Calculated properties

At the DD-r2SCAN level, an Ir dopant on a Zr site (IrZr) in m-zirconia (μ$_{tot}$(q = +2) = 3 μB, μ$_{tot}$(q = +1) = 2 μB) (remark: the spin is unsure; the carrier changes its orbital on the way; the host also self-traps holes; such barriers missed their lab check, and real ones can be far lower) shows a classical hole capture barrier at charge +1 from the configuration coordinate diagram of 0.12 eV and a Marcus-theory energy barrier to hole capture, initial charge +1 of 0.09 eV.

According to r2SCAN ΔSCF on HSE06 geometries, an O atom (bonded to 1 Ga at 1.82 Å and 2 Zn at 2.00 to 2.05 Å; 2.6 Å from the defect's centre; 6.8 Å into the amorphous InGaZnO4 from the interface) at W on Ga's site with added H (charge +3; spin moment 1 μB; 6.8 Å into the amorphous InGaZnO4 from the interface) in a stack of a-SiO$_{2}$ on a-InGaZnO$_{4}$ (remark: atoms' shifts narrowly missed their lab check; one small model of the interface; the mean of any spin-split line; includes a wider rearrangement of the stack; an unsure alignment) has an O 1s chemical shift from the average binding energy in the bulk-like region of the amorphous InGaZnO$_{4}$ in the absence of the defect of 0.85 eV.

According to r2SCAN+rVV10, the reaction O-H* + Si(OMe)4 → O-Si(OMe)3* + MeOH (first ligand exchange) on α-cristobalite SiO2(101) with 4.9 single silanols per nm² (1.63 nm² cell) has a lower limit of the transition-state imaginary vibrational frequency of 875 cm⁻¹.

According to r²SCAN, an O atom (bonded to 3 In and 1 Ga; 2.81 Å from the defect) at an O vacancy (charge 0; the missing O was bonded to 2 In, 1 Ga and 1 Zn; nearest metals Zn at 1.5 Å, Ga at 1.6 Å, In at 2.7 Å, In at 2.7 Å and Zn at 3.2 Å) in amorphous phase of In-Ga-Zn-O with 2:1:2 cation stoichiometry (remark: such values missed their lab check; a learned potential made the glass) has a ¹⁷O C_Q of -1.16 MHz and an electric field gradient asymmetry parameter of 0.68.

At the r²SCAN level, an O atom (bonded to 1 In and 2 Ga; 3.23 Å from the defect) at an O vacancy holding one H (charge -1; as H on metal; the missing O was bonded to 2 In, 1 Ga and 1 Zn; nearest metals Ga at 2.1 Å, In at 2.1 Å, Zn at 2.5 Å, In at 2.5 Å and In at 3.6 Å) in amorphous In-Ga-Zn oxide (In:Ga:Zn = 3:2:1) (remark: not checked against measurements; a learned potential made the glass; metals trap two of the electrons, and in HSE06 such forms are almost never as stable as charge +1; includes a lasting rearrangement of the glass; without the cell's charged background, about 0.2 eV higher per unit of positive charge; with the core hole its sign may differ) shows an initial-state O 1s core-level shift (CLS) from the mean O binding energy in the defect-free film of -0.06 eV and an initial-state O 1s core-level binding energy shift relative to the same atom in the defect-free structure of -0.12 eV.

At the HSE level, the Ti-N pair (TiIn–NO) in bixbyite indium oxide (Ia$\bar{3}$) (charge +3, spin 1/2, on the In site with 6 O at a mean 2.19 Å, about C1 symmetry, nucleus: O with 1 N at 1.34 Å and 1 Ti at 1.98 Å, 1.34 Å from the atom with the most spin) shows a ¹⁷O Fermi contact term of -27.3 MHz, an anisotropic ¹⁷O hyperfine coupling constant b (A∥ = a + 2b) of -47.0 MHz, a quadrupolar coupling constant χ of oxygen-17 of -9.32 MHz, an asymmetry parameter η of 0.46, a net unpaired spin inside the atomic Voronoi polyhedron of 0.270 electrons and a net s-electron spin within the atom's projector augmented-wave sphere of 0.005 electrons.

According to HSE06 on r2SCAN geometries, an O atom (bonded to 1 Ga and 3 Zn; 3.70 Å from the defect) at interstitial H (charge +1; as a hydroxyl; nearest metals Zn at 2.4 Å, Zn at 2.5 Å, Zn at 2.5 Å, Zn at 2.6 Å and Zn at 2.8 Å) in amorphous Ga-Zn oxide (Ga:Zn = 1:5) (remark: such values missed their lab check; a learned potential made the glass; includes a lasting rearrangement of the glass) has a ¹⁷O C_Q of 2.65 MHz.

According to r2SCAN+rVV10, Pt/Au(111) (single adatom, 3% biaxial compression) has a shortest interatomic distance to Au at the equilibrium adsorption site (lowest in energy) of 2.60 Å, a height above the topmost atom of the clean surface at the most stable adsorption site of 1.87 Å, a QTAIM (Bader) charge at the minimum-energy site of -0.13 e, an absolute Hirshfeld spin moment of the adatom at its most stable site of 0.00 μB and an energy in the hcp hollow less that in the fcc hollow of 0.061 eV.

At the LC-ωPBE-D3(BJ)/SMD//B3LYP-D4 level, the aqueous cleavage of the Ge-H bond of Ge(GeH3)3-H (a cluster model of germanium) by OH⁻ with N(CH3)4⁺ (3 further explicit waters, etchant at 1 mol/L, its parts already together, direct path with no adduct) (remark: this method missed its lab check; ωB97M-V's barriers for Ge and SiGe are far above those from measured etch rates) shows a largest free energy barrier at 25 °C measured from the reactants or any preceding minimum of 117.3 kJ/mol and a log₁₀(k$_{TST}$/s⁻¹) per bond (25 °C, [preassociated etchant] = 1 M) of -7.8.

At the PBEsol at r2SCAN's lattice level, the S-Pt pair (SSi–PtSi) in diamond cubic silicon (Fd$\bar{3}$m) (charge -2, C1 symmetry, local vibrational mode: the highest of 2, an asymmetric Si-S-Si stretch) shows a vibrational wavenumber in the harmonic approximation using a cell with 64 sites and a single k point of 564 cm⁻¹.

According to harmonic transition-state theory on r2SCAN+rVV10//rev-vdW-DF2, the dissociation of adsorbed SiCl$_{2}$F into adsorbed SiCl$_{2}$ and adsorbed F on the Si-terminated (021) surface of ZrSi$_{2}$ (c < a < b setting) (remark: the same calculation in rev-vdW-DF2 missed its lab check on barriers) has a log10 of the forward rate constant in s⁻¹ at 200 °C of 0.9, a log10 of the forward rate constant in s⁻¹ at 300 °C of 2.9, a log10 of the forward rate constant in s⁻¹ at 400 °C of 4.3 and a log10 of the backward rate constant in site⁻¹ s⁻¹ at 300 °C and unit coverages of 1.6.

At the PBE0-D3(BJ)/SMD//B3LYP-D4 with no outer waters level, the aqueous equilibrium [Cr(C2H4NO2)(H2O)4]²⁺ + C2H4NO2⁻ ⇌ [Cr(C2H4NO2)2(H2O)2]⁺ + 2 H2O (ligand, in any protonation state: glycinate) (remark: the same calculation in ωB97M-V/SMD missed its lab check; the method's mean absolute error on like measurements is 10.0 log units) shows a base-10 logarithm of the binding constant K at 25 °C of 20.2.

At the RPBE on r2SCAN geometries level, a Co dopant on an Au site (CoAu) in purple plague (Fm$\bar{3}$m) (Δμ$_{i}$ ≤ 0 and vacancy E$_{f}$ ≥ 0 as the only bounds on the rich limits, no limits from other compounds) (remark: not checked against measurements) shows a solution energy of Co under Au-rich conditions, relative to bulk Co of 0.10 eV and a solution energy of Co under Al-rich conditions, relative to bulk Co of -1.15 eV.

According to HSE, Zn interstitial near the amorphous Al$_{2}$O$_{3}$/amorphous InGaZn$_{4}$O$_{7}$ interface (6.9 Å into the amorphous InGaZn4O7 from interface 2, bonded to 4 O at charge +2) (remark: one site in one model; the defect moves or rebonds away from this site) has a net magnetic moment (spin only) in charge state +2 of 0.00 μB, a nearest-neighbour distance of the Zn atom (Zn–O), q = +2 of 1.873 Å and an IAO charge on the zinc atom (q = +2) of 1.49 e.

According to RPBE ΔSCF on r2SCAN+rVV10 geometries, a surface Mo atom (bonded to O and 10 Mo, and to Cl of the adsorbate; 1.0 Å below the adsorbate-free surface's top heavy atom; one of 2 alike) beside intact adsorbed HfCp2Cl2 on p(2×1)-O/Mo(110) (0.5 ML, threefold hollow) (coverage 0.89 × 10¹⁴ cm⁻²) (remark: its lab check passed, but had no case like this) has a Mo 3d5/2 core-level binding energy (CLBE, Fermi-level reference, aligned to one measured peak) of 228.04 eV and a binding energy offset of the molybdenum 3d5/2 photoemission peak from the substrate's own peak of 0.15 eV.

According to r²SCAN, a Zn atom (bonded to 4 O; 2.03 Å from the defect) at an O vacancy (charge +2; the missing O was bonded to 1 In and 2 Zn; nearest metals Zn at 2.0 Å, Zn at 2.1 Å, In at 2.3 Å, Zn at 3.2 Å and In at 3.6 Å) in amorphous In-Zn oxide (In:Zn = 5:1) (remark: not checked against measurements; a learned potential made the glass; without the cell's charged background, about 0.2 eV higher per unit of positive charge; with the core hole its sign may differ) has an initial-state Zn 1s core-level shift (CLS) from the mean Zn binding energy in the defect-free film of 0.30 eV and an initial-state Zn 1s core-level binding energy shift relative to the same atom in the defect-free structure of 0.41 eV.

According to HSE, a Rh dopant on a B site (RhB) in cubic boron nitride (each chemical potential set to the energy per atom of the pure element) (remark: a hybrid suits this metal reservoir poorly; not checked against measurements) has a formation energy E$_{f}$ of the defect with charge -2 for a Fermi level at the top of the valence band of 19.69 eV.

According to PBEsol on r2SCAN+rVV10 geometries, a shorted capacitor of tetragonal (P4mm) PbTiO3 (001) between VN(001) electrodes (16 cation planes thick, ending in TiO2 below and PbO above, rock-salt VN strained to fit the film, abrupt single-domain model) (remark: not checked against measurements; the electrode is strained by up to 5.3%; sensitive to spin; carriers spilled into the film in r2SCAN+rVV10, so barriers and fields reflect a pinned band edge, not the interface; electrons in the film probably pin an interface's barrier; sensitive to the k-mesh) has an interface-averaged electron Schottky barrier in the up-polarized state minus that in the down-polarized state of 0.17 eV.

According to RPBE, Zr segregant at the Ti-terminated Rh(111)/TiN(111) coincidence interface (one solute atom per 1.00 nm², with TiN strained -0.4% and -0.4% to fit a 16:13 surface-cell match at 13.9° rotation) (remark: not checked against measurements; an idealized interface, with no sites tried inside the TiN) has a segregation energy at the preferred site with respect to the substitutional position in bulk Rh (negative = exothermic) of 0.00 eV.

According to PBE0-D3(BJ)/SMD//B3LYP-D4 with 12 explicit outer waters, the ionization of neutral Zr(HPO$_{4}$)(H$_{2}$PO$_{4}$)(OH)(H$_{2}$O)$_{5}$ in water yielding the Zr(HPO$_{4}$)$_{2}$(OH)(H$_{2}$O)$_{2}$⁻ anion, H⁺ and 3 H$_{2}$O (ligand, in any protonation state: phosphate) (remark: the same calculation in ωB97M-V/SMD missed its lab check; the method's mean absolute error on like measurements is 2.2 log units) has a pKa (25 °C) of -0.2.

At the r²SCAN level, grain-boundary diffusion of interstitial B along the Σ3 (112)[1$\bar{1}$0] STGB of CsCl-type RuAl (remark: not checked against measurements) shows an energy change on moving the defect from bulk RuAl to the boundary (negative if energetically favourable) of -1.34 eV.

At the HSE06 ΔSCF on r2SCAN geometries level, the P-Mg pair (PSi–MgSi) in 4H-silicon carbide (4H polytype, charge -1, on the Si site with 4 C at 1.88 to 1.89 Å, atom: Mg with 4 C at 2.07 to 2.11 Å, part of the defect) (remark: such values missed their lab check, which had only other elements; the frozen core may make Mg's shifts 10 to 20% too large) shows a ΔE$_{B}$(Mg 2p) relative to Mg_Si (q = -2) of 0.49 eV.

According to r2SCAN+rVV10, a periodic (001) heterostructure of alternating SrTiO$_{3}$ and LaScO$_{3}$ perovskite layers (1/1 period, free-standing, monoclinic Pc, a$_{pc}$ ≤ b$_{pc}$) (remark: this method missed its lab check; the cell is polar, so this may be a frozen ferroelectric's response; omits the quantum motion that keeps real SrTiO3 non-polar) has a soft-mode frequency ω$_{s}$ in the a direction of 137 cm⁻¹, a soft-mode frequency ω$_{s}$ in the b direction of 137 cm⁻¹, a soft-mode frequency along the c axis of 60 cm⁻¹, a soft-mode share of the a-axis lattice permittivity of 0.10, a Δε$_{soft}$/ε$_{ion}$ along b of 0.10 and a soft-mode share of the c-axis lattice permittivity of 0.11.

At the harmonic transition-state theory on rev-vdW-DF2 level, the formation of cyclo[CH(Si)CHCHCHCH]* and I* from cyclo[CH(SiI)CHCHCHCH]* on the Sc/Si-terminated ScSi(010) slab (bulk axes c < a < b) (remark: this method missed its lab check on barriers) shows a log10 of the forward rate constant in s⁻¹ at 200 °C of 11.4, a log10 of the forward rate constant in s⁻¹ at 300 °C of 11.5, a log10 of the forward rate constant in s⁻¹ at 400 °C of 11.6 and a log10 of the backward rate constant in site⁻¹ s⁻¹ at 300 °C and unit coverages of -3.0.

According to HSE06 on r2SCAN geometries, a Ga atom (bonded to 5 O; 3.94 Å from the defect) at an O vacancy holding two H (charge +2; as one H on metal and a hydroxyl; the missing O was bonded to 3 Ga; nearest metals Ga at 1.9 Å, Ga at 2.3 Å, Ga at 2.5 Å, Ga at 2.7 Å and Ga at 2.9 Å) in Ga$_{2}$O$_{3}$ (amorphous) (remark: such values missed their lab check; a learned potential made the glass) has a gallium-71 quadrupolar coupling C_Q of -7.5 MHz.

At the r²SCAN level, substitutional Ru (Si site) at the (101) twin boundary of NiSi in the MnP structure (solute coverage 0.99 atoms/nm²) (remark: a lower structure may exist) shows a d$_{min}$(Ru-Si) of 2.41 Å, a d$_{min}$(Ru-Ni) of 2.66 Å, a net Bader charge of the Ru solute atom of -0.38 e and a segregation-induced normal expansion of the grain boundary, relative to the undecorated boundary of 0.02 Å.

At the HSE level, the Ge-C pair (GeAl–CN) in wurtzite aluminum nitride (charge +1, spin 1/2, about Cs symmetry, nucleus: N with 4 Al at 1.89 to 1.91 Å, 3.02 Å from the atom with the most spin, mean of 2 alike) shows a ¹⁴N isotropic hyperfine coupling constant of 4.86 MHz, a nitrogen-14 anisotropic hyperfine parameter (A∥ − a)/2 of 2.89 MHz, a ¹⁴N nuclear quadrupole coupling constant of 0.28 MHz, an asymmetry parameter η of 0.45, a net unpaired spin inside the atomic Voronoi polyhedron of 0.052 electrons and a net s-electron spin within the atom's projector augmented-wave sphere of 0.003 electrons.

At the ωB97M-V//ωB97X-D3(BJ) level, the gas-phase oxidative-addition pathway from MoCl$_{4}$ + GeH$_{4}$ to MoH(GeH$_{3}$)Cl$_{4}$ (remark: this method missed its lab check on transition metals' reaction enthalpies) shows an enthalpy change of the reaction at 298 K of 128.9 kJ/mol, a Gibbs free energy of the products relative to the reactants at 100 °C and 1 bar of 183.5 kJ/mol, a Gibbs free energy of the products relative to the reactants at 200 °C and 1 bar of 198.0 kJ/mol, a Gibbs free energy of the products relative to the reactants at 300 °C and 1 bar of 212.3 kJ/mol and a Gibbs free energy of the products relative to the reactants at 400 °C and 1 bar of 226.3 kJ/mol.

According to LAK on r2SCAN geometries, a Ga atom (bonded to 5 O; to 4 O without the defect; 3.86 Å from the defect) at an O vacancy holding one H (charge +1; as H on metal; the missing O was bonded to 3 Ga; nearest metals Ga at 1.6 Å, Ga at 2.2 Å, Ga at 2.7 Å, Zn at 3.2 Å and Ga at 3.5 Å) in amorphous ternary oxide containing gallium and zinc in a mole ratio of 2 to 1 (remark: such values missed their lab check; a learned potential made the glass) has a gallium-71 quadrupolar coupling C_Q of -8.8 MHz.

At the BEEF-vdW on rev-vdW-DF2 geometries level, an ordered monolayer of the thiol C6H5F9S (R-SH → RS* + ½ H2, R = 1H,1H,2H,2H-perfluorohexyl) on bare Rh(111) substrate (grafting density 2.3 molecules/nm², 1 per simulation cell) (remark: not checked against measurements) shows a grafting energy per molecule from the vapour onto the ungrafted surface (favourable when negative) of -1.89 eV and a work function Φ of the uncoated substrate of 5.36 eV.

According to r2SCAN+rVV10, Lu-doped antipolar orthorhombic Pbca Hf$_{0.5}$Zr$_{0.5}$O$_{2}$ with 6.25% Lu on the cation sites and 1.56% charge-compensating O vacancies on the O sites (+2% biaxial strain relative to the polar phase's (001) plane, lowest-energy orientation for this phase, one Hf$_{15}$Zr$_{15}$Lu$_{2}$O$_{63}$ SQS cell) has a mean net Bader charge of Lu of 2.21 e, a mean net Bader charge of Hf of 2.73 e, a mean net Bader charge of Zr of 2.69 e and a mean net Bader charge of O of -1.36 e.

At the HSE level, a Si dopant on a Sb site (SiSb) in ordered AlSb$_{0.125}$As$_{0.875}$ (F$\bar{4}$3m) (alloy with an ordered atomic arrangement) (remark: may be too deep; not checked against measurements) shows a trap level E$_{t}$ − E$_{v}$ (0/−) of 0.28 eV and a trap depth E$_{c}$ − E$_{t}$ (0/−) of 1.38 eV.